Task: estimate the r2SCAN+DMFT at 600 K result for Ni8Ti7TaO24 [No. 146] (double counting: following, kelvin: 600) (remark: with mostly assumed scattering).
Answer: electronic contribution to the thermal conductivity of the paramagnetic phase at 600 K (DMFT) 0.4 W/(m K)